First-principles data

1. B2NP in P-4m2, +1% uniaxial strain along [001]: DFT-PBEsol shear modulus (VRH average) 212.5 GPa, Young's modulus E in the Hill approximation 485.4 GPa, C11 513.3 GPa, C12 36.98 GPa, C13 108.7 GPa